DFT results

Q: What does AM05 give for monoclinic Sr<sub>4</sub>BaN<sub>2</sub>S<sub>2</sub> (C2/m, No. 12) (remark: doubtful: it includes the strain energy of another functional's geometry)?
A: The energy of mixing from Sr5N2S2 and Ba5N2S2 in the C2/m structure is 5.781 meV/atom.